Simulation summary

At the r²SCAN level, an Al-for-Fe substitution (AlFe) (next to 2 Co, 4 Fe, 2 Ni and 4 Pt) in Fe₆Co₃Pt₄Ni₃ (Cmmm) (on 1 of 12 sublattice sites) shows a DOS near E_F (about ±0.4 eV) of 0.554 states/eV per atom, a spin polarization around the Fermi energy of -56.93 %, a total magnetic moment per cell of 51.95 Bohr magnetons and a highest spin moment of any atom of 3.214 Bohr magnetons.

At the optB86b-vdW level, the (100) face of Mg₃IrCu (Cmcm) (thickness t = 8.9 Å) (remark: doubtful) shows a DOS near E_F (about ±0.2 eV) of 0.469 states/eV per atom.

According to HSE, a neutral Zn interstitial in Ca2MgZn3 (R-3m) (24-atom cell) has a DOS near E_F (about ±0.4 eV) of 0.418 states/eV per atom.

At the PET-MAD-S 1.6 (machine-learned potential) level, VIr3In2 (P4/mmm) shows an E_form of -0.3 eV atom⁻¹.

At the GGA-PBEsol level, Ge₃C (R3̄m) shows a bulk modulus K of 93 GPa.

At the r²SCAN level, the (101̄1) face of Ir₂PdSn₄ (R3̄m) (thickness t = 7.2 Å) shows a DOS near E_F (about ±0.2 eV) of 0.491 states/eV per atom.

According to HSE, the (100) face of In₂Al₃P₂As₃ (Imm2) (thickness t = 8.1 Å) has a calculated E_g of 1.7 eV.

At the HSE level, Ba₄SiGeTe₈ (Pm) shows a mean atomic volume of 38 Å^3/atom.

According to PET-OMAD-S (machine-learned potential), Ti₇Sn₄ (R3̄m) has a shear modulus (VRH average) of 36.60 GPa, an aggregate Young's modulus Y (VRH) of 98.68 GPa, a Hill-averaged Poisson ratio of 0.348, a polycrystalline P-wave velocity of 4.862 km/s, a speed of sound (shear waves, polycrystal) of 2.346 km/s and a Debye characteristic temperature from elastic data of 297.5 K.

According to WC, the (001) surface of Pt2Pd5 (C2/m) (12.2 Å film) has a DOS near E_F (about ±0.2 eV) of 1.981 states/eV per atom.

According to PET-MAD-S 1.6 (machine-learned potential), the (110) face of RhPt₂Pd₈ (C2/m) (thickness t = 11.2 Å) has a surface energy of 2.0 J m⁻².

According to r2SCAN+SOC, a Pb-for-Ag substitution (PbAg) in chalcopyrite silver aluminum disulfide (on 1 of 8 sublattice sites) (remark: doubtful: it includes the strain energy of another functional's geometry) has a substitution energy of 1.9 eV.